| crystal | case | method | remark | result |
|---|---|---|---|---|
| interfacial Al in the Mo(110)/Si<sub>3</sub>N<sub>4</sub>(0001) coincidence interface (beta polymorph of Si<sub>3</sub>N<sub>4</sub>) | one solute atom per 1.05 nm², matched at 15:2 surface cells, rotated by 19.5°, Si3N4 strained by 3.6% and 1.5% | r²SCAN | this method missed its lab check; an idealized interface, with no sites tried inside the Si3N4; the fracture surfaces are metastable; may not be fully relaxed | solute-induced change in the work of separation per solute atom in the Rice-Wang model, solute on the Mo side after fracture (negative = embrittling) -0.52 eV; Δ(2γ_int), solute on the Mo fracture surface -0.08 J/m^2 |
| P substituting for Ru at the Σ5 (210)[001] symmetric tilt grain boundary in RuAl with the CsCl structure | one solute atom per 1.19 nm² | GGA-PBEsol | not checked against measurements | change in Griffith work of interfacial separation per solute atom (Rice-Wang, negative if embrittling), solute at the energetically preferred site on either fracture surface -1.17 eV |
| W at the fcc Ir Σ5 (310)[001] symmetric tilt GB | one solute atom per 0.94 nm² | RPBE | only its sign in r2SCAN was checked against measurements | change in Griffith work of interfacial separation per solute atom (Rice-Wang, negative if embrittling), solute at the energetically preferred site on either fracture surface 0.01 eV |
| substitutional Cu on Ru sites at the RuAl(110)/TiN(111) interface (Ti-terminated TiN) | one solute atom per 1.64 nm², matched at 13:21 surface cells, rotated by 11.3°, TiN strained by 1.7% and -1.2% | RPBE | the same calculation in r2SCAN missed its lab check; an idealized interface, with no sites tried inside the TiN; the conductor would break within itself first | Rice-Wang change in work of separation per solute atom, solute on the RuAl fracture surface (negative if embrittling) -0.57 eV |
| Cu substituting for Co at the coincidence interface of Si-terminated CoSi2(111) with β-Si3N4(0001) | one solute atom per 0.49 nm², matched at 4:1 surface cells, rotated by 0°, Si3N4 strained by -1.2% and -1.2% | RPBE | the same calculation in r2SCAN missed its lab check; an idealized interface, with no sites tried inside the Si3N4; the fracture surfaces are metastable | Rice-Wang change in work of separation per solute atom, solute on the CoSi<sub>2</sub> fracture surface (negative if embrittling) -0.11 eV |
| interstitial N at the coincidence interface of Si-terminated CoSi2(111) with N-terminated wurtzite AlN(000-1) | one solute atom per 1.10 nm², matched at 9:13 surface cells, rotated by 13.9°, AlN strained by 0.7% and 0.7% | r²SCAN | this method missed its lab check; an idealized interface, with no sites tried inside the AlN; the conductor would break within itself first | Rice-Wang change in work of separation per solute atom, solute on the CoSi<sub>2</sub> fracture surface (negative if embrittling) 1.01 eV; ΔW<sub>sep</sub> (solute on the CoSi<sub>2</sub> fracture surface) 0.15 J/m^2 |
| interfacial Sn in the Cu(111)/Si<sub>3</sub>N<sub>4</sub>(0001) coincidence interface (beta polymorph of Si<sub>3</sub>N<sub>4</sub>) | one solute atom per 0.50 nm², matched at 9:1 surface cells, rotated by 0°, Si3N4 strained by -0.3% and -0.3% | GGA-PBEsol | the same calculation in r2SCAN missed its lab check; an idealized interface, with no sites tried inside the Si3N4; the conductor would break within itself first; the fracture surfaces are metastable | solute-induced change in the work of separation per solute atom in the Rice-Wang model, solute on the Cu side after fracture (negative = embrittling) -1.15 eV |
| S at the Σ19 (116)[1-10] symmetric tilt grain boundary in bcc Mo | one solute atom per 0.61 nm² | r²SCAN | only its sign was checked against measurements | change in Griffith work of interfacial separation per solute atom (Rice-Wang, negative if embrittling), solute at the energetically preferred site on either fracture surface -1.76 eV; ΔW<sub>sep</sub> (solute at its lowest-energy fracture-surface site) -0.46 J/m^2 |
| S substituting for Mo at the coincidence interface of tetragonal MoSi2(110) with two sheets of graphene | one solute atom per 0.71 nm², matched at 4:13 surface cells, rotated by 13.9°, graphene strained by 2.1% and 1.8% | r²SCAN+rVV10 | the same calculation in r2SCAN missed its lab check; an idealized interface, with no sites tried inside the graphene | Rice-Wang change in work of separation per solute atom, solute on the MoSi<sub>2</sub> fracture surface (negative if embrittling) -1.76 eV; ΔW<sub>sep</sub> (solute on the MoSi<sub>2</sub> fracture surface) -0.40 J/m^2 |
| O at the coincidence-site interface joining Mo(001) to TiN(001) | one solute atom per 0.79 nm², matched at 8:9 surface cells, rotated by 45°, TiN strained by -0.7% and -0.7% | GGA-PBEsol | the same calculation in r2SCAN missed its lab check; an idealized interface, with no sites tried inside the TiN | Rice-Wang change in work of separation per solute atom, solute on the TiN fracture surface (negative if embrittling) 0.35 eV |
| interstitial H at the coincidence interface of Si-terminated NiSi2(111) with Ti-terminated TiN(111) | one solute atom per 0.88 nm², matched at 7:12 surface cells, rotated by 10.9°, TiN strained by -2.8% and -2.8% | r²SCAN | this method missed its lab check; an idealized interface, with no sites tried inside the TiN; the conductor would break within itself first | Rice-Wang change in work of separation per solute atom, solute on the TiN fracture surface (negative if embrittling) -0.97 eV; ΔW<sub>sep</sub> (solute on the TiN fracture surface) -0.18 J/m^2 |
| atom of chlorine replacing ruthenium at the coincidence interface joining the (110) face of RuAl to the (0001) face of titanium | one solute atom per 1.26 nm², matched at 10:18 surface cells, rotated by 5.3°, Ti strained by -2.2% and -4.2% | GGA-PBEsol | the same calculation in r2SCAN missed its lab check; an idealized interface, with no sites tried inside the Ti; a lower structure may exist; a lower, rearranged form isn't counted; the conductor would break within itself first | solute-induced change in the work of separation per solute atom in the Rice-Wang model, solute on the Ti side after fracture (negative = embrittling) -4.06 eV |